First-principles data

According to r²SCAN, intermetallic AuInSn4 (I-4m2, tetragonal) (on the lattice of AuAgSn4) has a calculated band gap of 0.00 eV.
According to HSE06, reidite (ZrSiO4) (I41/a) has a calculated smallest direct gap of 6.154 eV and a hole mass (harmonic mean over directions) of 1.499 m_e.
According to sX-LDA, Cs2NpBr6 (cesium neptunium bromide) (Fm-3m, cubic) has a largest spin moment on one atom of 3.408 μB.
According to PBEsol, CsNa2PO4 (I-42m) (remark: without LO-TO splitting) has a highest zone-center phonon of 960 cm⁻¹.